Computed values

compound & space group & method & remark & excess enthalpy over a mechanical mixture of C2/c Sr$_3$Ga$_2$P$_4$ and C2/c Ca$_3$Ga$_2$P$_4$ [meV atom⁻¹] \\
\hline
triclinic Sr$_2$CaGa$_2$P$_4$ & P1 & SCAN+rVV10 & doubtful: it includes the strain energy of another functional's geometry & 1.108 \\